crystal	system	method	remark	Bader charge averaged over the cations in cation plane 19 [e]	Bader charge averaged over the cations in cation plane 20 [e]	Bader charge averaged over the cations in cation plane 21 [e]
short-circuited Pt/PbTiO$_3$/Pt heterostructure (tetragonal P4mm film, all layers (001)-oriented)	21 cation planes thick, ending in PbO, fcc Pt strained to fit the film, abrupt single-domain model, planes counted from the interface that the polarization points away from	r2SCAN+rVV10	not checked against measurements	1.43	2.29	1.16